CoAu2Ga2 in P3m1 | HSEsol | calculated VBM–CBM gap: 0.00 eV
CrAu2Ni in I-4m2 | DFT-LDA | calculated VBM–CBM gap: 0.00 eV